Relaxed structures from a DFT study of these cases:
- an O vacancy with added 2 H near the interface of SiO2 on the polar faces of 4H-SiC
- an O vacancy near the interface of SiO2 on the polar faces of 4H-SiC

They can include metastable forms and reference structures, such as a clean host or a free molecule. Learned potentials proposed many of the starting structures, and made any amorphous part.

A periodic cell (C91H10O62Si120, charge +2), relaxed in r2SCAN:
283
Lattice="11.0972 0 0 -0.4268 11.089 0 -0.8096 0.6209 25.9901" pbc="T T T"
C 4.061 4.648 0.502
C 3.17 7.634 0.62
C 7.959 1.05 0.735
C 4.928 1.648 0.652
C 0.975 5.31 0.727
C 6.158 6.874 0.7
C 8.274 9.041 0.692
C 10.85 0.123 0.758
C 1.886 2.392 0.758
C 10.014 3.062 0.78
C 7.032 3.9 0.776
C 9.185 6.077 0.806
C 0.182 8.299 0.798
C 5.304 9.827 0.778
C 2.317 10.568 0.753
Si 3.621 2.911 1.24
Si 2.753 5.864 1.173
Si 5.739 5.14 1.298
Si 7.855 7.332 1.349
Si 4.877 8.096 1.333
Si 1.893 8.827 1.341
Si 7.032 10.332 1.275
Si 1.459 0.671 1.379
Si 6.596 2.186 1.35
Si 0.606 3.588 1.385
Si 8.737 4.328 1.388
Si -0.225 6.594 1.433
Si 9.983 9.51 1.376
Si 4.032 11.052 1.363
Si 9.631 1.375 1.495
C 2.748 5.853 3.127
C 6.592 2.16 3.237
C 3.617 2.909 3.166
C 5.726 5.121 3.197
C 7.874 7.329 3.232
C 4.875 8.081 3.217
C 1.902 8.814 3.231
C 7.031 10.32 3.193
C 4.031 11.045 3.241
C 1.466 0.677 3.259
C 9.599 1.397 3.33
C 0.616 3.618 3.263
C 8.733 4.365 3.262
C -0.225 6.581 3.288
C 9.996 9.53 3.258
Si 5.307 3.396 3.844
Si 2.337 4.135 3.823
Si 4.445 6.35 3.825
Si 6.589 8.579 3.837
Si 6.168 0.438 3.862
Si 3.181 1.187 3.857
Si 0.207 1.904 3.921
Si 8.296 2.642 3.891
Si 10.442 4.853 3.893
Si 7.436 5.604 3.855
Si 1.493 7.081 3.852
Si 9.579 7.813 3.889
Si 3.603 9.315 3.866
Si 0.615 10.035 3.88
Si 8.723 10.76 3.899
C 5.308 3.389 5.749
C 2.337 4.134 5.739
C 4.449 6.351 5.734
C 6.585 8.573 5.741
C 6.164 0.425 5.759
C 3.178 1.181 5.764
C 0.195 1.905 5.8
C 8.292 2.64 5.776
C 10.437 4.858 5.776
C 7.438 5.605 5.751
C 1.487 7.082 5.752
C 9.579 7.816 5.775
C 3.602 9.312 5.764
C 0.615 10.038 5.779
C 8.719 10.764 5.784
Si 1.475 0.676 6.406
Si 9.574 1.404 6.391
Si 6.581 2.146 6.38
Si 3.607 2.901 6.388
Si 0.634 3.637 6.384
Si 8.722 4.37 6.378
Si 5.725 5.119 6.364
Si 2.756 5.852 6.384
Si -0.222 6.587 6.375
Si 7.859 7.336 6.368
Si 4.879 8.075 6.374
Si 1.901 8.807 6.392
Si 10.004 9.54 6.403
Si 7.01 10.286 6.398
Si 4.031 11.034 6.392
C 1.471 0.679 8.304
C 9.57 1.401 8.272
C 6.575 2.136 8.271
C 3.605 2.894 8.296
C 0.636 3.637 8.271
C 8.723 4.367 8.264
C 5.72 5.12 8.255
C 2.751 5.851 8.29
C -0.221 6.591 8.26
C 7.855 7.343 8.252
C 4.879 8.073 8.277
C 1.898 8.807 8.291
C 10.002 9.545 8.296
C 7.007 10.289 8.299
C 4.026 11.029 8.297
Si 6.985 3.867 8.847
Si 9.154 6.124 8.838
Si 7.866 0.926 8.922
Si 4.875 1.66 8.941
Si 1.901 2.409 8.93
Si 10.032 3.116 8.86
Si 4.026 4.618 8.921
Si 1.044 5.356 8.916
Si 6.156 6.84 8.896
Si 3.179 7.575 8.92
Si 0.188 8.311 8.91
Si 8.287 9.057 8.914
Si 5.301 9.793 8.927
Si 2.322 10.532 8.923
Si -0.672 11.275 8.918
C 10.041 3.105 10.731
C 6.975 3.855 10.709
C 9.15 6.129 10.696
C 7.868 0.931 10.847
C 1.897 2.416 10.849
C 4.028 4.617 10.839
C 1.04 5.352 10.838
C 6.156 6.837 10.806
C 3.18 7.577 10.836
C 0.179 8.305 10.811
C 8.282 9.057 10.825
C 5.298 9.793 10.844
C 2.315 10.533 10.824
C -0.677 11.282 10.824
C 4.871 1.657 10.883
Si 8.722 4.364 11.117
Si 1.461 0.684 11.428
Si 5.76 5.098 11.4
Si -0.27 6.571 11.409
Si 7.871 7.309 11.403
Si 1.883 8.807 11.428
Si 10.001 9.551 11.416
Si 9.578 1.435 11.462
Si 6.595 2.169 11.459
Si 3.591 2.907 11.498
Si 0.595 3.631 11.468
Si 2.752 5.852 11.459
Si 4.888 8.067 11.465
Si 7.004 10.292 11.457
Si 4.009 11.007 11.485
C 8.726 4.347 12.847
C 1.463 0.686 13.304
C 5.802 5.084 13.301
C -0.298 6.541 13.326
C 7.887 7.282 13.318
C 1.861 8.801 13.314
C 9.999 9.566 13.305
C 6.606 2.179 13.421
C 0.557 3.635 13.447
C 2.771 5.864 13.379
C 4.9 8.061 13.424
C 6.995 10.295 13.375
C 4.001 10.988 13.43
C 9.571 1.463 13.461
C 3.574 2.923 13.474
Si 7.625 5.447 13.819
Si 8.347 2.889 13.901
Si 10.184 4.802 13.873
Si 4.536 6.306 13.923
Si 1.408 7.075 13.912
Si 9.586 7.818 13.875
Si 0.605 10.05 13.91
Si 8.713 10.793 13.949
Si 6.136 0.441 13.986
Si 3.149 1.159 13.98
Si 0.209 1.885 14.019
Si 5.33 3.413 13.964
Si 2.251 4.195 14.046
Si 6.636 8.531 13.973
Si 3.537 9.222 14.03
C 8.704 4.419 15.173
H 1.256 7.141 15.365
O 9.526 7.944 15.531
O 2.965 1.06 15.641
O 5.469 3.588 15.636
O 4.776 6.171 15.576
O 6.949 8.577 15.627
O 0.676 10.214 15.57
O 8.701 10.532 15.6
O 5.944 0.488 15.662
O 0.403 1.658 15.701
O 2.089 4.447 15.691
O 3.311 8.963 15.668
Si 8.46 9.005 16.114
Si 1.525 0.556 16.233
H 8.692 4.467 16.257
Si 5.189 4.923 16.502
H 10.348 1.589 17.078
Si 2.436 5.122 17.113
O 2.449 6.738 17.134
Si 3.041 8.246 17.094
Si 6.022 1 17.155
O 7.344 1.872 17.391
O 3.944 4.598 17.501
O 6.322 5.252 17.634
O 8.58 9.037 17.726
O 1.668 0.43 17.846
O 4.535 8.178 17.75
H 7.055 10.36 17.832
O 9.905 1.385 17.923
O 6.088 10.457 17.984
O 2.106 9.109 18.099
O 1.531 4.551 18.325
Si 8.612 2.188 18.376
O 8.825 3.796 18.428
O 8.943 6.503 18.677
Si 5.501 8.955 18.724
Si 4.57 2.056 18.849
Si 1.444 10.322 18.947
Si 8.369 7.992 18.952
O 6.739 8.01 19.099
O 3.107 2.614 19.16
Si 5.973 5.058 19.208
O 5.652 3.332 19.396
Si 8.813 5.07 19.436
Si 1.952 3.688 19.636
O 0.024 10.003 19.625
O 8.087 1.623 19.812
H 4.851 5.778 19.781
H 6.366 2.9 19.919
O 5.042 1.002 19.959
O 4.751 9.457 20.022
O 7.309 5.112 20.098
O 0.629 2.934 20.185
O 2.46 10.704 20.184
O 9.012 8.595 20.275
O 9.918 4.842 20.565
Si 4.012 10.746 20.657
O 2.51 4.64 20.846
Si 10.072 9.693 20.822
O 9.197 11 21.226
Si 8.675 1.218 21.297
Si -0.415 3.582 21.276
O 9.594 2.485 21.701
O 1.072 6.701 21.712
O -0.245 9.018 22.055
O 7.334 1.031 22.193
Si 1.716 5.272 22.152
O 4.515 10.824 22.166
O 0.495 4.212 22.46
Si 0.212 7.626 22.747
Si 5.633 11.592 23.094
O 9.988 6.772 23.176
O 2.584 5.561 23.471
O 5.233 1.623 23.854
O 1.165 7.921 24.015
O 8.853 4.462 24.084
O 4.074 3.715 24.209
O 9.763 2.038 24.297
O 5.098 5.998 24.31
O 3.947 8.192 24.259
O 6.684 8.255 24.273
O 2.387 10.122 24.319
O 8.704 10.397 24.311
O 6.164 10.646 24.252
O 0 11.247 24.321
O 2.63 1.581 24.354
Si 9.601 5.881 24.474
Si 3.691 5.198 24.617
Si 4.06 2.23 24.773
Si 5.33 7.522 24.828
Si 2.452 8.569 24.766
Si 7.322 9.679 24.833
Si 1.5 11.323 24.904
Si 9.636 11.638 24.89
Si 8.807 3.13 25.048
O 7.457 2.14 25.321
O -0.079 5.684 25.279
O 8.554 6.77 25.342
H 0.995 3.025 25.653
H 6.256 4.508 25.672
H -0.648 8.872 25.693
H 4.459 10.458 25.675

A periodic cell (C91H10O62Si120, charge +4), relaxed in r2SCAN:
283
Lattice="11.0972 0 0 -0.4268 11.089 0 -0.8096 0.6209 25.9901" pbc="T T T"
C 4.082 4.638 0.506
C 4.947 1.639 0.643
C 3.194 7.628 0.627
C 7.977 1.041 0.73
C 0.991 5.304 0.721
C 6.177 6.865 0.698
C 8.288 9.035 0.682
C 2.335 10.56 0.746
C 10.867 0.117 0.752
C 1.903 2.385 0.753
C 10.029 3.055 0.775
C 7.051 3.892 0.775
C 9.199 6.068 0.814
C 0.199 8.291 0.795
C 5.324 9.819 0.773
Si 3.642 2.902 1.225
Si 2.773 5.857 1.159
Si 6.612 2.177 1.335
Si 5.759 5.133 1.288
Si 7.871 7.326 1.338
Si 4.899 8.088 1.324
Si 1.913 8.82 1.329
Si 7.05 10.324 1.261
Si 4.05 11.044 1.346
Si 1.477 0.663 1.362
Si 0.622 3.581 1.371
Si 8.754 4.319 1.385
Si -0.208 6.587 1.425
Si 9.997 9.503 1.359
Si 9.649 1.368 1.484
C 2.766 5.845 3.126
C 6.611 2.153 3.233
C 3.635 2.901 3.162
C 5.746 5.113 3.196
C 7.892 7.321 3.232
C 4.896 8.073 3.217
C 1.92 8.806 3.226
C 7.05 10.312 3.191
C 4.05 11.037 3.234
C 1.483 0.67 3.252
C 9.617 1.391 3.327
C 0.633 3.611 3.26
C 8.751 4.356 3.266
C -0.207 6.572 3.287
C 10.013 9.523 3.252
Si 6.185 0.432 3.845
Si 3.199 1.179 3.836
Si 5.325 3.388 3.827
Si 2.353 4.127 3.807
Si 7.455 5.596 3.842
Si 4.465 6.341 3.81
Si 1.51 7.074 3.837
Si 6.609 8.572 3.823
Si 3.621 9.308 3.846
Si 0.225 1.897 3.905
Si 8.313 2.633 3.879
Si 10.46 4.845 3.881
Si 9.597 7.806 3.872
Si 0.634 10.028 3.859
Si 8.742 10.755 3.884
C 5.327 3.381 5.745
C 2.351 4.125 5.738
C 4.469 6.34 5.732
C 6.607 8.564 5.74
C 6.183 0.422 5.756
C 3.196 1.173 5.753
C 0.214 1.899 5.797
C 8.311 2.634 5.779
C 10.455 4.851 5.779
C 7.458 5.595 5.754
C 1.502 7.075 5.751
C 9.599 7.809 5.772
C 3.619 9.305 5.755
C 0.635 10.031 5.768
C 8.739 10.761 5.782
Si 5.745 5.106 6.347
Si 7.884 7.326 6.349
Si 4.896 8.068 6.345
Si 1.496 0.668 6.38
Si 9.595 1.402 6.377
Si 6.599 2.144 6.366
Si 3.624 2.891 6.361
Si 0.648 3.627 6.373
Si 8.742 4.361 6.362
Si 2.773 5.845 6.359
Si -0.207 6.58 6.362
Si 1.919 8.801 6.368
Si 10.027 9.535 6.374
Si 7.028 10.281 6.371
Si 4.048 11.028 6.366
C 1.493 0.67 8.292
C 9.593 1.403 8.285
C 6.597 2.14 8.284
C 3.623 2.884 8.28
C 0.645 3.625 8.287
C 8.745 4.358 8.274
C 5.745 5.105 8.265
C 2.767 5.844 8.277
C -0.21 6.582 8.273
C 7.883 7.327 8.259
C 4.893 8.069 8.259
C 1.914 8.801 8.283
C 10.027 9.541 8.281
C 7.025 10.284 8.284
C 4.045 11.026 8.285
Si 9.173 6.094 8.841
Si 7.886 0.918 8.894
Si 4.891 1.655 8.915
Si 1.925 2.395 8.903
Si 10.037 3.12 8.872
Si 7.027 3.866 8.852
Si 4.034 4.606 8.881
Si 1.066 5.348 8.894
Si 6.167 6.839 8.851
Si 3.194 7.569 8.891
Si 0.207 8.307 8.887
Si 8.314 9.056 8.863
Si 5.315 9.789 8.891
Si 2.343 10.526 8.9
Si -0.644 11.267 8.888
C 7.888 0.92 10.831
C 1.928 2.398 10.831
C 10.043 3.11 10.813
C 7.03 3.865 10.771
C 4.021 4.605 10.81
C 1.061 5.34 10.825
C 9.166 6.088 10.755
C 6.163 6.841 10.767
C 3.191 7.571 10.817
C 0.195 8.302 10.813
C 8.313 9.066 10.781
C 5.312 9.79 10.818
C 2.338 10.528 10.814
C -0.645 11.27 10.807
C 4.891 1.657 10.873
Si 8.755 4.349 11.254
Si 5.73 5.104 11.303
Si 7.881 7.339 11.29
Si 1.491 0.674 11.414
Si 9.604 1.389 11.421
Si 6.608 2.153 11.425
Si 0.652 3.61 11.433
Si 2.764 5.855 11.437
Si -0.227 6.566 11.382
Si 4.889 8.072 11.429
Si 1.906 8.807 11.413
Si 10.021 9.553 11.389
Si 7.018 10.275 11.396
Si 3.613 2.899 11.489
Si 4.03 11.005 11.465
C 8.673 4.409 13.2
C 5.714 5.105 13.216
C 7.885 7.354 13.231
C 1.488 0.678 13.295
C -0.257 6.543 13.313
C 1.878 8.811 13.3
C 10.005 9.556 13.321
C 7.011 10.268 13.309
C 9.612 1.391 13.436
C 6.615 2.165 13.383
C 0.629 3.589 13.38
Si 7.39 5.656 13.435
C 2.766 5.871 13.36
C 4.897 8.069 13.385
C 4.028 10.992 13.423
C 3.611 2.927 13.493
Si 10.437 4.809 13.84
Si 9.606 7.806 13.82
Si 6.168 0.413 13.925
Si 8.344 2.662 13.866
Si 4.493 6.339 13.919
Si 1.448 7.103 13.922
Si 6.608 8.54 13.932
Si 0.633 10.05 13.911
Si 8.691 10.745 13.892
Si 3.178 1.154 13.987
Si 0.252 1.859 14.03
Si 5.363 3.421 13.976
Si 3.552 9.236 14.031
Si 2.288 4.202 14.053
C 9.053 4.089 14.871
H 1.266 7.168 15.369
O 4.806 6.182 15.527
O 9.534 7.903 15.455
O 6.315 0.415 15.562
O 2.979 1.021 15.623
O 5.667 3.703 15.577
H 8.45 4.668 15.579
O 6.962 8.436 15.575
O 3.344 8.968 15.641
O 0.643 10.211 15.561
O 0.423 1.652 15.717
O 1.963 4.509 15.655
O 8.4 10.503 15.735
Si 1.562 0.524 16.249
Si 8.434 8.809 16.18
Si 5.224 4.959 16.521
Si 7.023 11.234 16.639
O 8.083 1.537 17.139
Si 2.428 5.16 17.085
O 2.527 6.77 17.089
Si 3.151 8.273 17.111
H -0.302 1.978 17.338
O 3.901 4.549 17.348
H 4.747 2.056 17.546
O 6.291 5.355 17.655
O 4.655 8.238 17.7
O 8.848 8.858 17.7
O 6.51 10.235 17.758
O 1.227 11.51 17.847
O 2.151 9.121 18.051
O 10.411 1.903 18.248
O 1.534 4.603 18.312
Si 8.736 2.207 18.455
O 8.664 3.8 18.47
Si 5.743 9.013 18.588
O 9.065 6.44 18.68
H -0.069 2.333 19.006
Si 4.581 2.362 18.968
Si 8.492 7.921 18.987
O 6.875 7.953 19.03
Si 1.542 10.318 18.961
O 3.015 2.631 19.318
Si 5.904 5.143 19.275
O 5.489 3.598 19.451
Si 8.727 5.086 19.501
O 8.273 1.422 19.746
Si 1.957 3.776 19.661
H 4.864 6.067 19.714
O 0.125 10.032 19.672
O 5.134 1.103 19.798
O 5.026 9.611 19.867
O 0.546 3.016 20.111
O 7.267 5.301 20.136
O 2.615 10.691 20.112
O 9.136 8.562 20.285
Si 4.193 10.84 20.498
O 9.832 4.822 20.624
O 2.463 4.71 20.872
Si -0.933 9.677 20.858
Si 8.719 1.144 21.311
Si -0.467 3.607 21.329
O 9.281 10.961 21.288
O 9.612 2.44 21.687
O 1.052 6.707 21.755
O 4.584 10.87 22.049
O -0.175 9.038 22.113
O 7.386 1.009 22.189
Si 1.701 5.293 22.199
O 0.498 4.192 22.472
Si 0.219 7.635 22.8
Si 5.652 11.583 23.05
O 9.982 6.792 23.2
O 2.572 5.553 23.513
O 5.25 1.594 23.846
O 8.869 4.451 24.072
O 1.173 7.899 24.072
O 4.095 3.705 24.206
O 6.167 10.623 24.215
O 9.782 2.034 24.291
O 5.115 5.984 24.315
O 3.967 8.182 24.261
O 6.708 8.237 24.274
O 2.409 10.112 24.316
O 8.716 10.393 24.31
O 0.016 11.236 24.318
O 2.642 1.577 24.352
Si 9.601 5.874 24.477
Si 3.713 5.184 24.621
Si 4.082 2.214 24.752
Si 5.351 7.51 24.819
Si 2.477 8.563 24.77
Si 7.329 9.674 24.812
Si 1.518 11.314 24.89
Si 9.652 11.63 24.879
Si 8.819 3.121 25.037
O 7.474 2.127 25.319
O -0.077 5.667 25.28
O 8.552 6.748 25.354
H 1.014 3.018 25.647
H 6.278 4.504 25.67
H -0.631 8.863 25.69
H 4.484 10.448 25.669

A periodic cell (C91H10O62Si120, charge +4), relaxed in r2SCAN:
283
Lattice="11.0972 0 0 -0.4268 11.089 0 -0.8096 0.6209 25.9901" pbc="T T T"
C 4.079 4.635 0.493
C 4.947 1.637 0.63
C 3.197 7.629 0.61
C 10.872 0.113 0.74
C 7.984 1.043 0.702
C 1.903 2.386 0.736
C 0.981 5.291 0.688
C 6.183 6.862 0.684
C 8.291 9.038 0.663
C 2.338 10.562 0.729
C 10.027 3.049 0.76
C 7.046 3.886 0.757
C 9.211 6.057 0.772
C 0.206 8.292 0.776
C 5.325 9.82 0.752
Si 3.639 2.905 1.219
Si 2.776 5.868 1.156
Si 6.601 2.177 1.33
Si 5.751 5.136 1.283
Si 7.863 7.346 1.333
Si 4.897 8.094 1.316
Si 1.919 8.829 1.323
Si 7.043 10.329 1.252
Si 4.047 11.048 1.339
Si 1.476 0.664 1.357
Si 0.612 3.574 1.37
Si 8.747 4.312 1.374
Si -0.207 6.61 1.426
Si 9.994 9.51 1.354
Si 9.649 1.366 1.479
C 3.635 2.897 3.147
C 2.763 5.842 3.108
C 1.485 0.669 3.24
C 6.613 2.146 3.215
C 0.633 3.609 3.245
C 8.751 4.356 3.244
C 5.744 5.11 3.18
C 7.898 7.318 3.211
C 4.896 8.073 3.199
C 1.921 8.807 3.213
C 10.017 9.521 3.237
C 7.052 10.311 3.171
C 4.051 11.034 3.221
C 9.619 1.388 3.314
C -0.205 6.571 3.267
Si 6.18 0.43 3.85
Si 3.197 1.181 3.844
Si 5.32 3.388 3.83
Si 2.353 4.128 3.81
Si 7.45 5.596 3.843
Si 4.461 6.345 3.812
Si 1.515 7.081 3.842
Si 6.602 8.577 3.824
Si 0.224 1.896 3.909
Si 8.311 2.633 3.879
Si 10.456 4.845 3.881
Si 9.594 7.814 3.88
Si 3.619 9.312 3.854
Si 0.633 10.032 3.867
Si 8.739 10.755 3.886
C 6.182 0.415 5.741
C 3.196 1.171 5.747
C 5.326 3.378 5.729
C 2.356 4.125 5.721
C 7.455 5.595 5.732
C 4.465 6.342 5.713
C 1.506 7.075 5.735
C 6.603 8.564 5.72
C 3.619 9.303 5.747
C 0.214 1.897 5.783
C 8.31 2.63 5.758
C 10.456 4.85 5.758
C 9.599 7.808 5.758
C 0.635 10.031 5.762
C 8.737 10.754 5.766
Si 1.496 0.666 6.399
Si 9.595 1.393 6.381
Si 6.6 2.134 6.371
Si 3.626 2.889 6.38
Si 0.654 3.626 6.377
Si 8.743 4.358 6.366
Si 5.744 5.106 6.352
Si 2.776 5.84 6.375
Si -0.2 6.577 6.368
Si 7.88 7.324 6.356
Si 4.898 8.063 6.363
Si 1.921 8.797 6.386
Si 10.027 9.531 6.393
Si 7.03 10.275 6.388
Si 4.05 11.024 6.384
C 8.74 4.358 8.242
C 5.733 5.113 8.234
C -0.203 6.587 8.244
C 7.871 7.334 8.229
C 1.487 0.673 8.291
C 9.585 1.393 8.255
C 6.588 2.128 8.254
C 3.62 2.888 8.28
C 0.653 3.63 8.257
C 2.767 5.844 8.272
C 4.893 8.066 8.257
C 1.913 8.801 8.279
C 10.02 9.54 8.278
C 7.022 10.28 8.28
C 4.041 11.024 8.281
Si 7.002 3.858 8.834
Si 9.174 6.113 8.823
Si 7.883 0.918 8.911
Si 4.89 1.653 8.937
Si 1.92 2.402 8.928
Si 10.049 3.106 8.852
Si 4.042 4.608 8.917
Si 1.063 5.347 8.91
Si 6.173 6.83 8.882
Si 3.196 7.565 8.914
Si 0.204 8.305 8.906
Si 8.308 9.045 8.895
Si 5.315 9.784 8.915
Si 2.341 10.525 8.918
Si -0.653 11.268 8.911
C 10.056 3.095 10.719
C 6.989 3.852 10.685
C 9.17 6.119 10.671
C 7.879 0.921 10.827
C 1.912 2.412 10.84
C 4.041 4.611 10.827
C 1.057 5.347 10.82
C 6.17 6.829 10.777
C 3.192 7.57 10.82
C 0.189 8.306 10.807
C 8.302 9.043 10.791
C 5.31 9.785 10.822
C 2.332 10.529 10.812
C -0.662 11.28 10.813
C 4.883 1.656 10.869
Si 8.733 4.359 11.106
Si 1.481 0.681 11.422
Si 9.583 1.428 11.449
Si 6.606 2.174 11.447
Si 5.772 5.095 11.393
Si -0.253 6.563 11.399
Si 7.886 7.295 11.375
Si 1.898 8.804 11.422
Si 10.003 9.556 11.405
Si 7.022 10.271 11.418
Si 3.603 2.906 11.512
Si 0.609 3.631 11.462
Si 2.767 5.847 11.461
Si 4.901 8.057 11.452
Si 4.027 11.008 11.477
C 8.743 4.34 12.831
C 1.482 0.68 13.298
C 5.816 5.082 13.275
C -0.279 6.538 13.303
C 7.907 7.263 13.274
C 1.875 8.803 13.3
C 9.99 9.579 13.319
C 7.015 10.253 13.316
C 6.618 2.183 13.383
C 0.565 3.636 13.422
C 2.783 5.862 13.37
C 4.915 8.048 13.391
C 4.029 10.989 13.419
C 9.57 1.453 13.474
C 3.582 2.923 13.493
Si 7.632 5.436 13.803
Si 9.595 7.807 13.826
Si 6.183 0.429 13.92
Si 8.344 2.899 13.896
Si 10.192 4.802 13.866
Si 4.552 6.296 13.934
Si 1.425 7.075 13.912
Si 6.651 8.484 13.938
Si 0.616 10.041 13.892
Si 8.679 10.789 13.906
Si 3.179 1.153 13.987
Si 0.224 1.893 13.981
Si 5.348 3.421 13.985
Si 3.566 9.218 14.015
Si 2.247 4.209 14.071
C 8.712 4.421 15.161
H 1.264 7.157 15.36
O 9.573 7.975 15.464
O 6.275 0.392 15.56
O 5.518 3.643 15.614
O 4.799 6.181 15.565
O 6.972 8.436 15.595
O 3.35 8.963 15.627
O 0.619 10.205 15.56
O 2.977 0.986 15.651
O 0.432 1.683 15.661
O 1.997 4.513 15.689
O 8.38 10.535 15.761
Si 1.514 0.543 16.158
H 8.682 4.466 16.247
Si 8.441 8.835 16.186
Si 5.201 4.936 16.543
Si 6.981 11.259 16.649
H -0.485 2.012 17.093
Si 2.405 5.178 17.126
O 2.461 6.803 17.134
Si 3.137 8.275 17.083
O 7.944 1.575 17.192
O 3.889 4.623 17.439
H 4.74 2.13 17.536
O 6.303 5.28 17.67
O 4.611 8.239 17.734
O 8.843 8.858 17.718
O 6.484 10.224 17.758
O 1.436 0.462 17.865
O 10.399 1.709 18.003
O 2.134 9.235 17.958
H 0.554 0.965 18.171
Si 8.858 2.138 18.421
O 1.507 4.616 18.35
O 8.798 3.74 18.521
Si 5.737 9.004 18.582
O 9.076 6.429 18.709
Si 4.552 2.394 18.959
O 6.862 7.937 19.03
Si 8.48 7.904 18.984
Si 1.52 10.277 19
O 2.972 2.597 19.299
Si 5.921 5.12 19.288
O 5.426 3.607 19.539
Si 8.773 5.046 19.509
O 5.112 1.095 19.739
O 8.384 1.367 19.735
Si 1.908 3.743 19.678
H 4.933 6.095 19.737
O 0.099 10.031 19.683
O 5.027 9.598 19.881
O 7.3 5.235 20.132
O 2.602 10.685 20.108
O 0.568 3.007 20.224
O 9.103 8.572 20.297
Si 4.202 10.847 20.465
O 9.849 4.854 20.681
O 2.48 4.682 20.888
Si -0.97 9.674 20.876
Si 8.756 1.166 21.305
Si -0.453 3.61 21.344
O 9.306 10.965 21.376
O 1.086 6.71 21.748
O 9.591 2.473 21.752
O 4.566 10.906 22.027
O -0.163 9.032 22.104
O 7.397 1.015 22.172
Si 1.703 5.273 22.185
O 0.472 4.234 22.534
Si 0.237 7.629 22.77
Si 5.663 11.59 23.009
O 9.988 6.799 23.181
O 2.571 5.559 23.517
O 5.273 1.578 23.862
O 8.848 4.457 24.076
O 1.167 7.901 24.069
O 4.115 3.703 24.202
O 6.166 10.603 24.172
O 2.647 1.58 24.341
O 9.793 2.033 24.303
O 5.126 5.978 24.312
O 3.976 8.181 24.251
O 6.729 8.219 24.278
O 2.423 10.112 24.307
O 8.725 10.386 24.308
O 0.023 11.228 24.309
Si 9.603 5.87 24.43
Si 3.715 5.182 24.594
Si 4.092 2.209 24.73
Si 2.479 8.559 24.744
Si 5.356 7.506 24.798
Si 7.328 9.676 24.783
Si 1.527 11.314 24.867
Si 9.661 11.623 24.86
Si 8.82 3.117 25.02
O 7.473 2.12 25.31
O -0.088 5.697 25.278
O 8.583 6.76 25.348
H 1.012 3.021 25.63
H 4.488 10.45 25.648
H 6.271 4.493 25.652
H -0.622 8.862 25.671
